rhombohedral LaSbFe₂O₆ in R32, No. 155 by GGA-PBE => density of states within about 0.2 eV of the Fermi level 0.516 states/eV per atom, spin polarisation near the Fermi level -59.07 %, largest spin moment on one atom 2.821 μB
Pb2ZrNbO6 in Fm-3m by GGA-PBE => density of states within about 0.2 eV of the Fermi level 0.356 states/eV per atom
hcp Re in P63/mmc, +3% biaxial strain in the (11-20) plane by LDA => density of states within about 0.2 eV of the Fermi level 0.813 states/eV per atom, energy relative to the unstrained cell 55.12 meV/atom, mean in-plane stress, positive in tension 20.30 GPa
orthorhombic MoZr₃N₄ in Cmmm, No. 65, +1.5% uniaxial strain along [010] by r²SCAN => density of states within about 0.2 eV of the Fermi level 0.275 states/eV per atom
A15 Nb3Ga in Pm-3n by MS2 => density of states within about 0.2 eV of the Fermi level 1.459 states/eV per atom
tetragonal Al₄CuRu in I422, No. 97 by r²SCAN => density of states within about 0.2 eV of the Fermi level 0.475 states/eV per atom
rhombohedral AuPt in R3̄m, No. 166 by LDA => density of states within about 0.2 eV of the Fermi level 0.579 states/eV per atom, mean Fermi velocity 6.445 10⁵ m/s, shear modulus (Hill average) 54.91 GPa, Young's modulus (Hill average) 153.4 GPa, elastic constant C11 363.0 GPa, elastic constant C12 201.3 GPa
tetragonal NbZr₂Hf₂N₅ in I4/mmm, No. 139 by GGA-PBEsol => density of states within about 0.2 eV of the Fermi level 0.307 states/eV per atom
orthorhombic W₂O₅ in Cmmm, No. 65 by r²SCAN => density of states within about 0.2 eV of the Fermi level 0.260 states/eV per atom
Si7C in P3m1 by GGA-PBEsol => density of states within about 0.2 eV of the Fermi level 0.107 states/eV per atom
cubic Ga₄O in P4̄3m, No. 215 by rev-vdW-DF2 => density of states within about 0.2 eV of the Fermi level 0.632 states/eV per atom
HfSeTe, two-dimensional structure, on the lattice of WSeTe by LDA => density of states within about 0.2 eV of the Fermi level 0.911 states/eV per atom
TiRhAl2 in I4/mmm, on the lattice of TiCoAl2 by WC => density of states within about 0.2 eV of the Fermi level 0.787 states/eV per atom, mean Fermi velocity 2.390 10⁵ m/s, spin polarisation near the Fermi level 73.88 %, largest spin moment on one atom 0.902 μB
trigonal ZrHfCN in P3m1, No. 156, -2.4% uniaxial strain along [1-100] by GGA-PBEsol => density of states within about 0.2 eV of the Fermi level 0.307 states/eV per atom, mean Fermi velocity 5.232 10⁵ m/s, energy relative to the unstrained cell 9.445 meV/atom, uniaxial stress, positive in tension -10.27 GPa
orthorhombic Bi₂Ca in Cmcm, No. 63 by r²SCAN (remark: doubtful) => density of states within about 0.2 eV of the Fermi level 0.370 states/eV per atom
hexagonal RhHfGe in P6̄2m, No. 189, at 6 GPa by GGA-PBEsol => density of states within about 0.2 eV of the Fermi level 0.631 states/eV per atom
monoclinic Pd₂NbZrSi₄ in Pm, No. 6 by GGA-PBEsol => density of states within about 0.2 eV of the Fermi level 0.392 states/eV per atom
GeGa2Te4 in R-3m by r2SCAN+rVV10 => density of states within about 0.2 eV of the Fermi level 0.298 states/eV per atom
orthorhombic Mo₂VSi₆ in Fmmm, No. 69, -1.5% biaxial strain in the (100) plane by GGA-PBE => density of states within about 0.2 eV of the Fermi level 0.344 states/eV per atom, energy relative to the unstrained cell 9.915 meV/atom, mean in-plane stress, positive in tension -8.227 GPa
HfVS4, sheet by r2SCAN+rVV10 => density of states within about 0.2 eV of the Fermi level 0.286 states/eV per atom, spin polarisation near the Fermi level 91.96 %, largest spin moment on one atom 1.247 μB
orthorhombic Al₅Rh in Amm2, No. 38, -1.5% uniaxial strain along [010] by PW91 => density of states within about 0.2 eV of the Fermi level 0.418 states/eV per atom
Li2AgHF2 in P-3m1, -1.5% biaxial strain in the (0001) plane by PBE+D3(BJ) => density of states within about 0.2 eV of the Fermi level 0.059 states/eV per atom, energy relative to the unstrained cell 1.792 meV/atom, mean in-plane stress, positive in tension -1.963 GPa
hexagonal ZrHfN₂ in P6̄m2, No. 187, -2.4% biaxial strain in the (0001) plane by GGA-PBEsol => density of states within about 0.2 eV of the Fermi level 0.278 states/eV per atom, energy relative to the unstrained cell 26.69 meV/atom, mean in-plane stress, positive in tension -15.40 GPa
monoclinic ZrHf₃C₂N₂ in Pm, No. 6, +0.5% uniaxial strain along [001] by GGA-PBEsol => density of states within about 0.2 eV of the Fermi level 0.249 states/eV per atom, energy relative to the unstrained cell 0.419 meV/atom, uniaxial stress, positive in tension 2.276 GPa